Computed values

| Compound | Case | Theory | Remark | Mean nearest-neighbor distance of V [Å] | Shortest nearest-neighbor distance of V [Å] | Longest nearest-neighbor distance of V [Å] | Displacement of V from the lattice site [Å] | Magnetic moment per dopant [μB] | Mean nearest-neighbor distance of the replaced atom in the undoped host [Å] |
|---|---|---|---|---|---|---|---|---|---|
| 4H-SiC (space group P6₃mc) in which V replaces 2.78% of the Si atoms (1.3×10²¹ cm⁻³) | periodic array of neutral dopants, site beside 4 C (quasi-cubic), at the undoped r2SCAN lattice, site symmetry m | r²SCAN | not checked against measurements; another form is close in energy, and other methods may prefer it | 1.969 | 1.954 | 1.993 | 0.05 | 1 | 1.885 |